## a Ga dangling bond (backed by three As) with added F near the interface of Al2O3 on In0.5Ga0.5As(110), 1.1 Å into the In0.5Ga0.5As from interface 1, the upper (110) face of In0.5Ga0.5As against Al2O3
hybrid DFT (HSE06) results
remark: one site in one model; the site was built around H, so may be tight; a lower structure may be missing; the passivant also bonds to other atoms; not checked against measurements
F binding energy at fixed charge state q = 0 (free-atom reference, positive = bound): 5.82 eV
F BE w.r.t. isolated atom (Fermi level at In0.5Ga0.5As VB maximum, positive = bound): 4.80 eV
fluorine binding energy referenced to the isolated atom (Fermi energy at the center of the In0.5Ga0.5As bandgap, positive if favorable): 5.06 eV
F binding energy E_b (free-atom reference, positive if bound, E_F at the In0.5Ga0.5As CBM): 5.32 eV

## Ge cluster model Ge(GeH3)2F-GeH3 undergoing Ge-Ge oxidation by peroxyacetic acid in water, extra explicit H2O: 3, etchant: 1 mol/L, mechanism: one-step oxidation
LC-ωPBE-D3(BJ)/SMD//B3LYP-D4 results
remark: this method missed its lab check; the change with temperature is unreliable; ωB97M-V's barriers for Ge and SiGe are far above those from measured etch rates
log10 of the pseudo-first-order Eyring rate constant per bond in s⁻¹ at 80 °C and 1 mol/L etchant: -10.6

## w-AlN:(Zn,O) with Zn substituting 2.08% of cations and O substituting 2.08% of anions, stress-free, Al47ZnN47O SQS supercell, one configuration, monodomain
DFT (LDA) results
remark: the same calculation in r2SCAN+rVV10 missed its lab check
piezoelectric coefficient d33: 5.9 pm/V
piezoelectric coefficient d31: -2.5 pm/V
piezoelectric coefficient d15: -3.2 pm/V
d33,f (clamped film, along c): 4.44 pm/V

## the aqueous equilibrium [Ti(C6H5O7)(OH)(H2O)2] ⇌ [Ti(C6H5O7)(OH)2(H2O)]⁻ + H⁺, ligand, in any protonation state: citrate
ωB97M-V/C-PCM//B3LYP-D4 with no outer waters and a literature proton hydration energy results
remark: the same calculation in ωB97M-V/SMD missed its lab check
acidity constant pK_a at 25 °C: -1.1

## O vacancy next to 2 N incorporated in place of 2 O near the interface of an amorphous SiO2 film on amorphous InGaZnO4 in model 2, 6.6 Å into the a-InGaZnO4 from interface 1
TASK results
remark: one site in one model; one charge is only metastable; the glass itself may hold the carrier; the defect moves or rebonds away from this site; an unsure charge correction; the same calculation in HSE06 missed its lab check
+2/+1 trap level above the valence band edge of amorphous InGaZnO4: 3.19 eV

## bare W(110), reaction Hf(NMe2)4 → Hf(NMe2)3* + NMe2* (Hf(NMe2)4 = tetrakis(dimethylamido)hafnium) at a full inhibitor layer of diethyl sulfide (bound by Et2S → C2H5S* + C2H5*; 2.7 per nm²), 1.48 nm² cell
r2SCAN+rVV10 results
remark: the inhibitors move aside, over an unknown barrier
net Bader charge of the reacting W atom at the TS: 0.34 e
net Bader charge of the reacting Hf atom at the TS: 2.36 e
net Bader charge of the reacting N atom at the TS: -1.17 e

## oxygen-vacancy–nitrogen complex near the interface of an amorphous Al2O3 film on amorphous InGa3Zn2O8, 0.4 Å into the a-Al2O3 from interface 2
hybrid DFT (HSE06) results
remark: one site in one model; shallow levels aren't counted; includes a wider rearrangement of the stack
energetically favored charge state with the Fermi level at the top of the valence band of amorphous InGa3Zn2O8: 4 e
equilibrium defect charge in the n-type limit, E_F = E_C of amorphous InGa3Zn2O8: -1 e

## methylated amorphous SiO2 (a model of SiOCH), with 2.8 Si-CH3 and 1.4 OH per nm², reaction O-H* + Si2H6 → O-SiH3* + SiH4, 1.45 nm² cell, gas at 10 Pa
transition-state theory on ωB97M-V//r2SCAN+rVV10 results
remark: r2SCAN+rVV10 missed its lab check on sticking probabilities; one patch of a glass that a learned potential made; the slab may have a lower form; with estimated vibrations
log10 of the forward rate constant from the adsorbed state (s⁻¹) at 250 °C: -6.2

## cobalt metal (Co) (Fm-3m), nickel on a lattice site
RPBE results
local magnetic moment on the solute atom: 0.7 μB
defect-induced magnetic moment change ΔM: -1.0 μB

## non-polar Pbcn phase of HfO2 with 3.12% of the cations replaced by Y and 3.12% by Ta, fully relaxed Hf30YTaO64 supercell, one special quasi-random structure
r2SCAN+rVV10 results
remark: not checked against measurements
shortest edge length of the pseudo-cubic unit cell: 4.909 Å
intermediate edge length of the pseudocubic cell: 5.208 Å
length of the longest pseudocubic cell edge: 5.715 Å

## clean Ga-adatom GaN(0001)-(2×2) surface, reaction C3H8(g) → CH(CH3)2* + H* (dissociative adsorption; CH(CH3)2 goes to the Ga rest atom and H to the Ga adatom) at an adatom and the nearest rest atom (bare Ga and bare Ga), surface supercell of 1.05 nm²
r2SCAN+rVV10 results
net Bader charge of the reacting C atom at the saddle point: -0.33 e
net Bader charge of the reacting H atom at the saddle point: -0.10 e

## HfSiO4 in non-crystalline form, reaction Hf-O + H2O → Hf-OH + H-O of one molecule with one Hf-O bond, one representative site: d(Hf–O) = 1.98 Å, ∠Hf–O–Si = 134°, attacked Hf neighbors 6 O, leaving O neighbors 1 Si + 1 Hf
transition-state theory on r2SCAN+rVV10 results
remark: not checked against measurements; a learned potential made the glass; other bonds change too; the search is unsure in glasses with a metal; the attacked bond doesn't fully break; no tunnelling or back reaction
log10 per-bond rate (s⁻¹, equilibrated with 1 bar of gas, 400 °C): 0.3
log10 per-bond rate (s⁻¹, equilibrated with 1 bar of gas, 900 °C): 3.0